Simulation summary

Crystal; Symmetry; System; Functional; Remark; Result; experiment
3C-GaP; -; neutral phosphorus-on-gallium antisite (PGa), 32-atom supercell; PBEsol; -; "calculated largest energy gap near the Fermi level 0.512 eV; calculated occupied-unoccupied gap 0.192 eV"; undoped GaP (cubic, F-43m): band gap 2.26 eV (300 K)
GaIn3Te2Se2; C2; -; r²SCAN; doubtful: it includes the strain energy of another functional's geometry; enthalpy of formation -0.45 eV atom⁻¹; -